{"formula": "breakdown of Al(CH3)3Cl already adsorbed on ruthenium (0001) into Al(CH3)2Cl* and CH3*", "xc": "r2SCAN+rVV10//rev-vdW-DF2", "remark": "the same calculation in rev-vdW-DF2 missed its lab check; a bond is so stretched that an adsorbate may be little more than its pieces; the path may not begin at the reactant's pose; only an estimate, as no saddle converged; further bonds break past the saddle", "barrier height from the adsorbed reactant to the transition state [eV]": 1.43}
{"formula": "aqueous-phase reaction in which the HO2⁻ anion oxidizes the Si-H bond of a Si(SiH3)F2-H cluster used to model silicon", "case": "extra explicit H2O: 3, etchant: 1 mol/L, reaction type: multistep oxidation", "xc": "ωB97M-V/C-PCM//B3LYP-D4", "remark": "this method missed its lab check; probably too high, as this functional overestimates saddles with a long O-O bond", "Gibbs free energy change from the separate reactants to transition state 2 (O–H bond formation, Si–H and O–O bond rupture, H transfer) at 25 °C [kJ/mol]": 18.9}